Calculated properties

HSE06 hybrid DFT predicts that Au in an interstitial position in 2H-molybdenum ditelluride has a nearest-neighbour distance d_NN of Au (neighbour: Te), charge +1 of 2.53 Å and a nearest-neighbour distance d_NN of Au (neighbour: Te), charge -1 of 2.82 Å.